First-principles data

formula	space group	method	result
In2Mn7O6	C2/m	PBEsol+DMFT	largest lasting moment of a d shell in the paramagnet 4.739 μB; largest instantaneous moment of a d shell 4.766 μB
Co4Ni3Pd	P-6m2	PBEsol+DMFT	largest lasting moment of a d shell in the paramagnet 1.065 μB; largest instantaneous moment of a d shell 1.700 μB; mass enhancement of the quasiparticles 2.557